DFT results

## In2Ti3Zn (P4/mmm)
r2SCAN results
R(450 nm): 48 %
R(550 nm): 49 %
R(633 nm): 50 %
R(650 nm): 50 %

## Al2Cu4ScTi (I41/amd)
r2SCAN results
n(Sc 3d) per atom summed over filled states: 2.1
Sc 3d-band center vs. E_F (occupied states): -2.46 eV
n(Ti 3d) per atom summed over filled states: 3.1
Ti 3d-band center vs. E_F (occupied states): -2.24 eV
n(Cu 3d) per atom summed over filled states: 9.7
Cu 3d-band center vs. E_F (occupied states): -3.77 eV

## C26H28CoN6O8 (P-1)
r2SCAN+rVV10 shifted to the HSE06 gap results
RI at 589 nm (vibration direction 27° from b): 1.59
n(589 nm) at 35° from the a axis: 1.77
principal refractive index at 589 nm (axis inclined 35° to c): 1.92

## CaNiPt2 (R-3m)
r2SCAN results
density of states at the Fermi level with spin-orbit coupling: 0.59 per eV per atom
cohesive energy with SOC: 4.92 eV atom⁻¹

## Ca2RhSb2 (C2/m)
r2SCAN+rVV10 results
imaginary part of the interband dielectric function at 0.5 eV: 26
imaginary part of the interband dielectric function at 0.75 eV: 22
imaginary part of the interband dielectric function at 1 eV: 19
imaginary part of the interband dielectric function at 1.25 eV: 17
imaginary part of the interband dielectric function at 1.5 eV: 14
imaginary part of the interband dielectric function at 2 eV: 11

## Mg6O8Pb (Fm-3m)
r2SCAN results
cell volume per atom: 10.7 Å^3/atom

## B2Pt2Y (C2/c)
r2SCAN results
N_4d(E_F) of Y in states/(eV·Y atom): 0.55
N_5d(E_F) of Pt in states/(eV·Pt atom): 0.29
N_2p(E_F) of B in states/(eV·B atom): 0.31

## Dy2RhSi3 (P63/mmc)
r2SCAN results
R(450 nm): 45 %
R(550 nm): 49 %
R(633 nm): 51 %
R(650 nm): 51 %

## CaNb3O12Sr4 (Im-3m)
r2SCAN results
E_form: -3.13 eV atom⁻¹

## BaO7P2Zn (P-1)
r2SCAN results
magnitude of e²qQ/h at the Zn site: 16.4 MHz
Zn NQR frequency ν_NQR (highest line): 4.42 MHz

## Cl2Cu3F6Ti (P-1)
r2SCAN+U results
calculated smallest direct gap: 0.27 eV

## HfMgO6Sc2 (R3)
HSE06 results
calculated smallest direct gap: 6.45 eV
calculated electronic band gap E_g with SOC included: 6.34 eV
calculated min. direct gap (incl. SOC): 6.41 eV